La2MnAlO6 (P4/mmm, tetragonal), at 5 GPa | GGA-PBE | largest atomic spin magnetic moment: 3.158 μB
NbVN2 (Pmm2, orthorhombic) | GGA-PBE | atomic volume: 9.8 Å3/atom
NbMo3S8 (Imm2), +0.8% biaxial strain in the (010) plane | PBE+D3(BJ) | longest Nb bond length in the first coordination shell: 2.451 angstrom | (010) out-of-plane strain: -0.222 %
K2NiAs2 (Cmcm, orthorhombic), +2.4% biaxial strain in the (100) plane | HSEsol | calculated lowest direct band-gap energy E_dir: 1.622 eV
NbHfS4 (P-3m1, trigonal) | r²SCAN+D3(BJ) | density of states within about 0.2 eV of the Fermi energy: 0.375 states/eV per atom
paraelectric LiTaO3, +2% uniaxial strain along [0001] | CHGNet 0.3.0 (machine-learned potential) | energy relative to the unstrained structure: 2.156 meV/atom | uniaxial stress σ (positive in tension): 3.180 GPa
W2MoS4Se2, two-dimensional crystal, +4% biaxial strain in its plane | RPBE (remark: doubtful) | EA: 4.57 eV
VRuO4 (Cmmm, orthorhombic) | GGA-PBE | longest V bond length in the first coordination shell: 1.911 angstrom
ordered Zr0.25Ti0.75MoSi2 (C2, monoclinic), -1.5% uniaxial strain along [100] | r²SCAN | density of states within about 0.4 eV of the Fermi energy: 0.540 states/eV per atom
ordered TaW0.25Mo0.75N2 (C2/m, monoclinic) | PET-OMat-S (machine-learned potential) | Hill-averaged shear modulus G_H: 208.1 GPa | polycrystalline Young's modulus (Hill): 519.2 GPa | VRH Poisson's ratio: 0.247 | longitudinal acoustic velocity (polycrystalline average): 6.920 km/s | transverse acoustic velocity v_T in polycrystalline form: 4.008 km/s | Debye temperature (elastic): 605.3 K
Ge2Si (Imma, orthorhombic) | DFT-LDA | calculated band gap E_g: 0.34 eV
kyawthuite (BiSbO4) (C2/c), +2.4% shear strain between [010] and [001] | GGA-PBEsol | CBM effective mass: 0.71 mₑ